Calculated properties

PET-OMAD-S (machine-learned potential) predicts that BrI (Cmcm, no. 63) (Cmc2₁ starting structure) (remark: doubtful: it includes the strain energy of another functional's geometry) has a formation enthalpy of -0.24 eV/atom. As measured, BrI (Cmc21) has a formation enthalpy of -10.5 kJ/mol (298 K). rVV10 gives C8H4Cr2Te8P2 (Cmce, no. 64) a formation enthalpy of 0.47 eV/atom.